Calculated properties

Calculations on an interstitial Si atom in GeAsSe in No. 52 with r2SCAN+rVV10 (remark: the spin is unsure; a lower state may be missing) yield a m_loc(Si), q = -1, PAW-sphere projection of 0.04 Bohr magnetons.